DFT results

formula; space group; case; functional; remark; initial-state Y 3d core-level binding energy shift relative to the pristine crystal for an atom 3.3 Å from the defect center [eV]; yttrium 3d initial-state core-level shift (CLS) in binding energy with respect to the pristine crystal, for the one atom with the lower value among 2 inequivalent types 3.4 Å from the center of the defect [eV]; initial-state chemical shift of the yttrium 3d binding energy, referenced to the perfect lattice, for the atom with the higher value of 2 distinct kinds lying 3.4 Å from the centre of the defect [eV]; mean Y 3d BE shift vs. defect-free bulk in the initial-state approximation (2 atoms 3.6 Å from the defect centre, lower-valued of 2 groups at this distance) [eV]; initial-state chemical shift of the yttrium 3d binding energy, referenced to the perfect lattice, for the atom with the higher value of 2 distinct kinds lying 3.6 Å from the centre of the defect [eV]; initial-state Y 3d core-level binding energy shift relative to the pristine crystal for an atom 3.7 Å from the defect center [eV]
cubic Y2O3; #206; Sb substituting for Y (Sb_Y), charge -2, on the Y site with 6 O at 2.25 to 2.33 Å; DFT (r2SCAN); such values missed their lab check, which had only other elements; -0.42; -0.61; -0.44; -0.56; -0.52; -0.79